First-principles data

With optB88-vdW//rev-vdW-DF2, we obtain for HI adsorbed on Ru(0001) precovered with 1.3 dmbd per nm² (1.59 nm² cell, dmbd: 2,3-dimethylbutadiene) (remark: the same calculation in rev-vdW-DF2 missed its lab check on clean surfaces; an adsorbed state may be short-lived; the clean surface's cell may differ in width) a change in adsorption energy from the clean surface (positive if weaker) of 0.00 eV.